Computed values

Calculations on MoO2Cl2 adsorbed on a full inhibitor layer of phenol (bound by phenol → C6H5O* + ½ H2; 2.6 per nm²) on bare Mo(110) (1.54 nm² cell) with r2SCAN+rVV10 yield a closest approach of the molecule's O to any surface Mo atom of 2.09 Å, a smallest separation between an Mo atom of the molecule and an C atom of an inhibitor of 2.16 Å, a precursor Mo height relative to the top of the undisturbed layer (highest heavy atom) of 1.3 Å and a net QTAIM (Bader) charge of the adsorbed species of -0.96 e.
Calculations on gaseous Rh(OAc)2 (name: bis(acetato)rhodium) with PBE0-D3(BJ)//ωB97X-D3(BJ) (remark: not checked against measurements) yield a vertical IE of 8.64 eV, a vertical electron affinity of 1.41 eV, an AEA of 1.51 eV and an anion VDE of 1.67 eV.
With LAK on r2SCAN geometries, we obtain for an O atom (bonded to 2 In and 2 Ga; 3.40 Å from the defect) at an O vacancy holding one H (charge +1; as H on metal; the missing O was bonded to 2 In and 1 Ga; nearest metals Ga at 1.9 Å, In at 2.0 Å, In at 2.1 Å, Ga at 3.4 Å and In at 3.6 Å) in In-Ga-O in the amorphous phase (In:Ga at. ratio 2:1) (remark: such values missed their lab check; a learned potential made the glass) a nuclear quadrupole coupling constant C_Q of ¹⁷O of -2.61 MHz.
Calculations on the aqueous cleavage of the Ti-O bond of Ti(OH)2F-OTi(OH)3 (a cluster model of TiO2) by HF with H3O⁺ (3 further explicit waters, etchant at 1 mol/L, its parts already together, a path on which the metal first binds the new group) with r2SCAN-D4/SMD//B3LYP-D4 (remark: this method missed its lab check; the change with temperature is unreliable; the metal has fewer neighbors than in many solids, so may react far more easily than its film; the metal may hold too few waters; ωB97M-V's barriers on metals are below measured ones; forms with a further bridge, which can be much lower, were left out) yield a log10 k (Eyring, per bond, k in s⁻¹, 80 °C, 1 M preassociated etchant) of 4.5.